Computed values

KCd4P3 (potassium cadmium phosphide) [R-3m, No. 166]
functional: r²SCAN+rVV10
calculated density: 5.02 g/cc
decomposition energy (negative if stable): -32 meV per atom
cohesive energy: 2.40 eV/atom

Ca4ICl3F4 [P4mm, No. 99]
functional: vdW-DF3-opt2
calculated density: 3.33 g/cc
decomposition energy (negative if stable): 26 meV per atom